Crystal  Symmetry  Functional  Remark  Result
tungsten digermanide (102) surface  Pnma  r2SCAN meta-GGA  -  surface energy 1.73 J/m2
ScV4Pt5 (211) surface  P4/m  DFT (PBEsol)  -  surface energy 2.27 J/m2
Ti3MnFe2N  F-43m  r2SCAN meta-GGA  -  density 6.13 g/cm³; energy above competing phases 19 meV/atom; cohesive energy 5.18 eV/atom; states at Fermi level 0.55 per eV per atom
Ti2GeWN6  P-1  r2SCAN meta-GGA  -  energy of formation -0.92 eV/atom
FeIn4SbO10  Pm  r²SCAN+U  -  volume 12.1 Å³/atom
CuFeInO4  P2/m  r²SCAN+U+rVV10  -  net moment 0.00 μB/atom
Hf2NbO6  P2_1/c  HSE06 hybrid DFT  -  volume 11.6 Å³/atom
Sc2CdGa  Fm-3m  r2SCAN meta-GGA  the magnetic order is undecided  largest atomic moment 0.10 μB; magnetisation 0.04 T; size of the spin polarisation at Fermi level 6 %; lead of parallel spins over the best other order 0.6 meV per magnetic atom